DFT results

- KBaAs (space group F4̄3m, No. 216): mBEEF average volume per atom 39.8 Å3/atom
- In₂Al₂AsSb₃ (space group P4̄m2, No. 115): HSEsol average volume per atom 29.7 Å3/atom